{"compound": "B4 ZnO", "system": "interstitial N, charge +2, spin 1/2, about Cs symmetry, nucleus: Zn with 3 O at 1.89 to 1.96 Å and 1 N at 1.97 Å, 1.97 Å from the atom with the most spin", "method": "DD-PBE0 on HSE06 geometries", "remark": "this charge is never the stable one; the isotropic part lacks core polarization", "⁶⁷Zn isotropic hyperfine interaction A_iso [MHz]": -13.3, "axial component (A∥ − A_iso)/2 of the ⁶⁷Zn hyperfine tensor [MHz]": 0.71}